Computed values

Pb3HfTi2O9 (Cmmm) / GGA-PBE (remark: doubtful) / m<sub>h</sub>* (harmonic average over directions): 0.498 m0
SrMnSi<sub>2</sub> (I4/mmm, #139), at 8 GPa / SCAN / magnetization M: 0.58 μ_B/atom
SnGe<sub>3</sub>Se<sub>4</sub> (C2/m, #12), +1% biaxial strain in the (001) plane / B3LYP / theoretical bandgap: 0.00 eV
La<sub>2</sub>PN (P4/mmm, #123) / optB88-vdW / lowest ω<sub>opt</sub>(Γ) (< 0 if imaginary): -199.4 1/cm
SiGe (Imm2, #44) / GGA-PBEsol / lattice parameter a: 3.938 Å / cell length b: 11.78 Å / cell parameter along the c axis: 5.549 Å / D<sub>calc</sub>: 3.899 g cm⁻³ / mean nearest-neighbour (NN) spacing: 2.378 Å / shortest Ge–neighbor distance in the first coordination shell: 2.407 Å
GaInNAs (P3m1, #156) / GGA-PBE / average volume per atom: 19.6 A^3/atom
Ba<sub>2</sub>AlTaO<sub>6</sub> (barium aluminum tantalate) (P4/mmm, #123), on the lattice of Ba2TiTaO6 / GGA-PBE / theoretical bandgap: 0.99 eV
W<sub>2</sub>MoO<sub>9</sub> (Cmmm, #65) / PET-OMAD-S (machine-learned potential) / bulk elastic modulus: 173 GPa